DFT results

Formula & Space group & Case & Theory & Density of states within about 0.4 eV of the Fermi energy [states/eV per atom] \\
\hline
tetragonal HfNiAl$_{5}$ & P4/mmm & neutral Ni$_\text{i}$, 28-site supercell & DFT (PBEsol) & 0.389 \\